{"formula": "Au2SbS2", "sg": "C2/m, no. 12", "xc": "HSE06 + spin-orbit coupling", "Seebeck coefficient along the most conductive principal axis at 600 K without doping [μV/K]": -816, "Seebeck coefficient along the most conductive principal axis at 900 K without doping [μV/K]": -578, "600 K undoped thermopower along the axis of second-highest σ [μV/K]": -676, "900 K undoped thermopower along the axis of second-highest σ [μV/K]": -459, "intrinsic Seebeck coefficient along the least conductive principal axis at 600 K [μV/K]": 1101, "intrinsic Seebeck coefficient along the least conductive principal axis at 900 K [μV/K]": 807}
{"formula": "Ag2AlBS4", "sg": "I-4, no. 82", "case": "conduction-band electrons", "xc": "HSE06 + spin-orbit coupling", "S (300 K, doping 1e+18 cm⁻³) [μV/K]": -323, "S (300 K, doping 1e+19 cm⁻³) [μV/K]": -148, "S (300 K, doping 1e+20 cm⁻³) [μV/K]": -65}
{"formula": "SrCa(O2)2", "sg": "C2/m, no. 12", "xc": "r2SCAN meta-GGA", "ν of the strongest IR band [cm-1]": 186, "intensity of the strongest infrared line [km/mol]": 424, "combined IR intensity of all vibrational modes [km/mol]": 1821, "highest infrared-active longitudinal optical mode frequency [cm-1]": 460}
{"formula": "BaMg2F6", "sg": "P4/mmm, no. 123", "xc": "r2SCAN meta-GGA", "square root of the c-axis mean-square displacement (MSD) of Ba at 298 K [Å]": 0.092, "√⟨u_⊥c²⟩ of Ba at 298 K [Å]": 0.079, "square root of the c-axis mean-square displacement (MSD) of Mg at 298 K [Å]": 0.098, "√⟨u_⊥c²⟩ of Mg at 298 K [Å]": 0.083, "square root of the c-axis mean-square displacement (MSD) of F at 298 K [Å]": 0.113, "√⟨u_⊥c²⟩ of F at 298 K [Å]": 0.110}
{"formula": "BaCaZnF6", "sg": "Imma, no. 74", "xc": "r2SCAN meta-GGA", "highest infrared-active longitudinal optical mode frequency [cm-1]": 481}
{"formula": "BaZrN2", "sg": "P4/nmm, no. 129", "xc": "r2SCAN meta-GGA", "average linear coefficient of thermal expansion (CTE) at 1000 K [×10⁻⁶ K⁻¹]": 9.0, "average linear coefficient of thermal expansion (CTE) at 1300 K [×10⁻⁶ K⁻¹]": 9.0}
{"formula": "Sc2RuAl3", "sg": "P63/mmc, no. 194", "xc": "r2SCAN meta-GGA", "square root of the c-axis mean-square displacement (MSD) of Sc at 298 K [Å]": 0.074, "√⟨u_⊥c²⟩ of Sc at 298 K [Å]": 0.085, "square root of the c-axis mean-square displacement (MSD) of Ru at 298 K [Å]": 0.053, "√⟨u_⊥c²⟩ of Ru at 298 K [Å]": 0.082, "square root of the c-axis mean-square displacement (MSD) of Al at 298 K [Å]": 0.076, "√⟨u_⊥c²⟩ of Al at 298 K [Å]": 0.073}
{"formula": "defect chalcopyrite HgAl2Te4", "case": "hole-type charge carriers", "xc": "HSE06 + spin-orbit coupling", "S (600 K, doping 1e+18 cm⁻³) [μV/K]": 570, "S (600 K, doping 1e+19 cm⁻³) [μV/K]": 378, "S (600 K, doping 1e+20 cm⁻³) [μV/K]": 213, "S (600 K, doping 1e+21 cm⁻³) [μV/K]": 89}
{"formula": "Ca3Ga2N4", "sg": "C2/c", "case": "electrons", "xc": "HSE06 + spin-orbit coupling", "S (300 K, doping 1e+18 cm⁻³) [μV/K]": -327, "S (300 K, doping 1e+19 cm⁻³) [μV/K]": -146, "S (300 K, doping 1e+20 cm⁻³) [μV/K]": -46}
{"formula": "ErAsTe", "sg": "Pnma, no. 62", "case": "temperature: 600 K", "xc": "r2SCAN meta-GGA", "wavenumber below which vibrational modes carry 50% of the heat current [cm-1]": 52, "wavenumber below which vibrational modes carry 90% of the heat current [cm-1]": 110}
{"formula": "C5H11KO8S", "sg": "P21, no. 4", "xc": "r2SCAN and r2SCAN+rVV10", "highest linear electro-optical (Pockels) coefficient [pm/V]": 0.35, "maximum electro-optic figure of merit n³r [pm/V]": 1.41, "maximum electro-optic figure of merit n³r/ε (ε along the field) [pm/V]": 0.32}
{"formula": "Sr3Ga2As4", "sg": "C2/c, no. 15", "case": "temperature: 300 K", "xc": "r2SCAN+rVV10", "wavenumber below which vibrational modes carry 50% of the heat current [cm-1]": 37, "wavenumber below which vibrational modes carry 90% of the heat current [cm-1]": 105}